Simulation summary

When hexagonal Zr(0001) on top of cubic Li$_3$Sb(111) is calculated with r2SCAN+rVV10 with HSE06 band edges (remark: this method failed a lab check: a barrier's change between two metals on one substrate), the φ$_{Bn}$ is 0.292 eV and the φ$_{Bp}$ is 0.737 eV.